Within r2SCAN, Zn2ZrGeN4 in P21/c is found to have a density ρ of 5.69 g/cm^3, a ΔE vs. competing phases of 132 meV atom⁻¹ and a cohesive energy per atom of 4.56 eV/atom. Within r2SCAN, TiGe5 in Pmma is found to have a density ρ of 5.56 g/cm^3, a ΔE vs. competing phases of 84 meV atom⁻¹, a cohesive energy per atom of 4.15 eV/atom and a density of states at the Fermi energy of 0.22 per eV per atom. Ca3Zn2S5 in Pnma was studied in r2SCAN, where its density ρ equals 3.13 g/cm^3, its ΔE vs. competing phases equals 55 meV atom⁻¹ and its cohesive energy per atom equals 4.20 eV/atom. DyFe₃Co₂ intermetallic in P6/mmm was studied in r2SCAN, where its density ρ equals 8.63 g/cm^3, its ΔE vs. competing phases equals 64 meV atom⁻¹ and its density of states at the Fermi energy equals 0.53 per eV per atom. Al₂MgSiO₆ in C2/m was studied in r2SCAN, where its density ρ equals 3.63 g/cm^3, its ΔE vs. competing phases equals 89 meV atom⁻¹ and its cohesive energy per atom equals 6.16 eV/atom. Within r2SCAN+rVV10, AlTaWO7 in P21/c (no spin) is found to have a density ρ of 7.88 g/cm^3 and a cohesive energy per atom of 6.90 eV/atom. Within r2SCAN, GaNbO₂ (gallium niobium oxide) in R3m is found to have a density ρ of 6.02 g/cm^3, a ΔE vs. competing phases of 149 meV atom⁻¹, a cohesive energy per atom of 5.69 eV/atom and a density of states at the Fermi energy of 0.28 per eV per atom. HfFe₃As₄ (hafnium iron arsenide) in P3̄m1 was studied in r2SCAN+rVV10, where its density ρ equals 8.27 g/cm^3, its cohesive energy per atom equals 4.56 eV/atom and its density of states at the Fermi energy equals 0.405 per eV per atom. Within r2SCAN, K₁₄Se₃P₄O₁₆ in P1 is found to have a density ρ of 2.85 g/cm^3, a ΔE vs. competing phases of 21 meV atom⁻¹ and a cohesive energy per atom of 4.29 eV/atom. Within r2SCAN+rVV10, Zn₂ZrTiTe₆ (zinc zirconium titanium telluride) in Pm is found to have a density ρ of 5.90 g/cm^3, a ΔE vs. competing phases of 43 meV atom⁻¹, a cohesive energy per atom of 3.67 eV/atom and a density of states at the Fermi energy of 0.18 per eV per atom. La₂Ni₂Se₅ (lanthanum nickel selenide) in P4/mmm was studied in r2SCAN+rVV10, where its density ρ equals 6.84 g/cm^3, its ΔE vs. competing phases equals 368 meV atom⁻¹, its cohesive energy per atom equals 4.63 eV/atom and its density of states at the Fermi energy equals 0.51 per eV per atom. MnScN₂ (manganese scandium nitride) in P3m1 was studied in r2SCAN, where its density ρ equals 4.59 g/cm^3, its cohesive energy per atom equals 5.35 eV/atom and its density of states at the Fermi energy equals 0.345 per eV per atom. MgZn₂Be₂Te₅ (magnesium zinc beryllium telluride) in P3m1 was studied in r2SCAN+rVV10, where its density ρ equals 5.21 g/cm^3, its ΔE vs. competing phases equals 67 meV atom⁻¹ and its cohesive energy per atom equals 3.08 eV/atom. Nb₂Mn₃Si (niobium manganese silicide) in P6₃/mmc was studied in r2SCAN, where its density ρ equals 7.67 g/cm^3, its ΔE vs. competing phases equals 21 meV atom⁻¹, its cohesive energy per atom equals 4.85 eV/atom and its density of states at the Fermi energy equals 0.83 per eV per atom. Mg₅CrAs₄ (magnesium chromium arsenide) in P3̄m1 was studied in r2SCAN+rVV10, where its density ρ equals 3.82 g/cm^3, its ΔE vs. competing phases equals 291 meV atom⁻¹, its cohesive energy per atom equals 2.92 eV/atom and its density of states at the Fermi energy equals 0.30 per eV per atom. Cr₂InBS₆ in P4₂/nnm was studied in r2SCAN+rVV10, where its density ρ equals 3.92 g/cm^3, its ΔE vs. competing phases equals 266 meV atom⁻¹, its cohesive energy per atom equals 4.07 eV/atom and its density of states at the Fermi energy equals 0.31 per eV per atom. Within r2SCAN, U₃N₅ (uranium nitride) in P2₁/c is found to have a density ρ of 11.46 g/cm^3, a ΔE vs. competing phases of 19 meV atom⁻¹ and a cohesive energy per atom of 6.69 eV/atom. Within r2SCAN+rVV10, Si₃As₂S₃ in P2₁/c is found to have a density ρ of 3.05 g/cm^3, a ΔE vs. competing phases of 30 meV atom⁻¹ and a cohesive energy per atom of 4.17 eV/atom. BiNi₂AlO₆ (bismuth nickel aluminum oxide) in P2₁ was studied in r2SCAN+U+rVV10, where its density ρ equals 6.76 g/cm^3 and its ΔE vs. competing phases equals 52 meV atom⁻¹. Within r2SCAN, Ac₂MoO₅ (actinium molybdenum oxide) in Pnma is found to have a density ρ of 7.59 g/cm^3, a ΔE vs. competing phases of 96 meV atom⁻¹ and a cohesive energy per atom of 6.41 eV/atom. Ni₄GeSi₃ in Pm was studied in r2SCAN, where its density ρ equals 6.64 g/cm^3, its cohesive energy per atom equals 4.97 eV/atom and its density of states at the Fermi energy equals 0.262 per eV per atom. Rb2NiO3 in Cmcm was studied in r2SCAN, where its density ρ equals 3.92 g/cm^3, its ΔE vs. competing phases equals 62 meV atom⁻¹ and its cohesive energy per atom equals 3.65 eV/atom. Within PBEsol, Ni₃Pd₅Te (nickel palladium telluride) in C2/m is found to have a density ρ of 10.86 g/cm^3 and a density of states at the Fermi energy of 1.03 per eV per atom. Mo9Ge in C2/m was studied in PBEsol, where its density ρ equals 10.25 g/cm^3 and its density of states at the Fermi energy equals 0.55 per eV per atom. Within r2SCAN, Ca2La2O5 in P-1 is found to have a density ρ of 5.15 g/cm^3, a ΔE vs. competing phases of 53 meV atom⁻¹ and a cohesive energy per atom of 6.34 eV/atom. Within r2SCAN+U+rVV10, BiTi2O5 in P-1 is found to have a density ρ of 6.18 g/cm^3, a ΔE vs. competing phases of 40 meV atom⁻¹ and a density of states at the Fermi energy of 0.03 per eV per atom. AlCd₂AsS₂ in R3m was studied in r2SCAN+rVV10, where its density ρ equals 4.38 g/cm^3, its ΔE vs. competing phases equals 216 meV atom⁻¹, its cohesive energy per atom equals 3.13 eV/atom and its density of states at the Fermi energy equals 0.14 per eV per atom. Within r2SCAN, K₂VMnH₆ (potassium vanadium manganese hydride) in Fm3̄m is found to have a density ρ of 2.62 g/cm^3, a ΔE vs. competing phases of 42 meV atom⁻¹ and a cohesive energy per atom of 2.59 eV/atom. Within r2SCAN, CoNiGe (cobalt nickel germanide) in P6₃/mmc is found to have a density ρ of 9.05 g/cm^3, a ΔE vs. competing phases of 44 meV atom⁻¹, a cohesive energy per atom of 4.55 eV/atom and a density of states at the Fermi energy of 0.24 per eV per atom. Within r2SCAN, Mn₉RuSn₂ intermetallic in P3̄m1 is found to have a density ρ of 7.31 g/cm^3, a ΔE vs. competing phases of 54 meV atom⁻¹, a cohesive energy per atom of 3.52 eV/atom and a density of states at the Fermi energy of 0.67 per eV per atom. AlRhO₃ (aluminum rhodium oxide) in R3̄ was studied in r2SCAN, where its density ρ equals 6.14 g/cm^3 and its cohesive energy per atom equals 5.53 eV/atom. CrVTe₄ (chromium vanadium telluride) in P2₁/m was studied in r2SCAN+rVV10, where its density ρ equals 6.38 g/cm^3, its ΔE vs. competing phases equals 54 meV atom⁻¹ and its cohesive energy per atom equals 3.53 eV/atom.